Computed values

compound; space group; functional; effective density of valence states at 300 K [per cm³]; distance to the next valence band of its spin [eV]; distance to the valence top of the other spin [eV]
Cs2RbCrO4; C2; r2SCAN+U; 2.1e+20; 2.40; 2.47